When the Cu_Al⁰ defect (next to 3 Cu) in triclinic Y3CuAl3 in P-1, No. 2 (supercell of 28 atoms) is calculated with LDA, the electronic density of states near the Fermi level (within about 0.4 eV) is 0.898 states/eV per atom.
We ran HSE06 on tetragonal CaCoSb2 in P4/nmm, No. 129 and found that its net spin moment is 0.46 μ_B/atom.
When tetragonal Fr2NbSeBr5 in I4mm, No. 107 is calculated with PBEsol, the volume per atom is 34.7 Å³ per atom.
When the V_Co⁰ defect in cubic MnCoAl2 in Fm-3m, No. 225 (supercell of 32 atoms) is calculated with PBEsol+DMFT, the max. long-lived d moment (PM state) is 2.237 μB and the instantaneous d-shell moment (maximum over sites) is 2.711 μB.
When the hexagonal Y3CuGa2Al3 (10-10) surface in P-62m, No. 189 (d_slab = 12.0 Å) is calculated with HSEsol, the electronic density of states near the Fermi level (within about 0.2 eV) is 0.329 states/eV per atom.
We ran HSE06 on a 2D sheet of trigonal Fe2Ga2S5 in P-3m1, No. 164 (1-layer) (remark: not the ground state) and found that its maximum local spin moment is 3.626 μB.
When the orthorhombic Ba3Al2GeSi (100) surface in Imm2, No. 44 (d_slab = 10.7 Å) is calculated with HISS, the work function φ is 3.07 eV.
We ran N12 on the monoclinic Ta3Mo (100) surface in C2/m, No. 12 (d_slab = 9.2 Å) and found that its electronic density of states near the Fermi level (within about 0.2 eV) is 0.965 states/eV per atom.
When the V_Na⁰ defect (site 1 of 2) in rhombohedral Na2LiRhCl6 in R3, No. 146 (supercell of 30 atoms) is calculated with r²SCAN, the average outward displacement of the defect's nearest neighbors is 0.019 Å and the largest displacement of a host atom is 0.302 Å.
When monoclinic Sr4Mg4GaSn3 in Pm, No. 6 is calculated with LDA (remark: doubtful: it includes the strain energy of another functional's geometry), the formation energy referenced to the Pnma phases of SrMgSn and SrMgGa is 2.603 meV/atom.
We ran PBEsol on tetragonal VPd in P4/mmm, No. 123 and found that its volume per atom is 13.6 Å³ per atom.
We ran GW (G0W0@PBE) on the Al_In⁰ defect (site 5 of 5) in monoclinic In5AlP5As in Pm, No. 6 (supercell of 24 atoms) and found that its calculated widest DOS gap near the Fermi level EF is 1.324 eV and its calculated occupied-unoccupied gap is 1.324 eV.
We ran PBE0 on triclinic LiCl2 in P-1, No. 2 and found that its calculated widest DOS gap near the Fermi level EF is 4.934 eV and its calculated occupied-unoccupied gap is 4.934 eV.
When the (110) surface of HfZr3VN5 in I4mm (6.7 Å film) is calculated with PBEsol (remark: not the ground state), the electronic density of states near the Fermi level (within about 0.2 eV) is 0.420 states/eV per atom, the spin polarization near the Fermi level is -1.41 % and the maximum local spin moment is 0.958 μB.
When Se substituting for S in LiSbS in P21/m (1 in 8) is calculated with PBEsol, the energy of substitution is 0.30 eV.
We ran r²SCAN on a (11-20)-cut slab of SrAgCu (film thickness ~11 Å) and found that its calculated band gap is 0.00 eV.
When the (110) surface of RbKBrI in P4/mmm (13.8 Å film) is calculated with PBEsol, the electron affinity (EA) is 1.75 eV.
When a neutral As vacancy in IrAsTe in Pmn21 (24-atom cell) is calculated with vdW-DF-cx (remark: doubtful), the cell spin magnetic moment is 0.115 μB and the maximum local spin moment is 0.025 μB.
We ran r²SCAN on the B_C defect in monoclinic CsC2O2 in C2/m, No. 12 (1 out of 16) and found that its calculated widest DOS gap near the Fermi level EF is 2.361 eV and its calculated occupied-unoccupied gap is 0.667 eV.
We ran HSE06 on the Al_Ga defect in rhombohedral Ni2GaGeO6 in R3, No. 146 (1 out of 4) (remark: doubtful: it includes the strain energy of another functional's geometry) and found that its energy of substitution is -3.14 eV.
We ran PBEsol on the tetragonal Ga2Sn2Bi (100) surface in P4/mbm, No. 127 (d_slab = 12.8 Å) (remark: doubtful) and found that its electronic density of states near the Fermi level (within about 0.2 eV) is 0.387 states/eV per atom.
When P substituting for As (site 1 of 3) in CuGe3As4 in Pmn21 (1 in 16) is calculated with PET-MAD-S 1.6 (machine-learned potential) (remark: doubtful: it relaxed to a cell whose proportions differ from the given one's by over 8%), the energy of substitution is -0.10 eV.
We ran r²SCAN on monoclinic Nb3VB4 in Pc, No. 7 and found that its ρ is 7.125 g/cm3, its mean distance to the closest neighbouring atom is 2.115 Å, its a is 4.489 Å, its b-axis length is 4.489 Å, its c is 8.914 Å and its interaxial angle β in the conventional cell is 104.6 deg.
When the tetragonal Mg2PtSn (110) surface in P4/mmm, No. 123 (d_slab = 4.4 Å) is calculated with HSE06, the work function φ is 3.94 eV.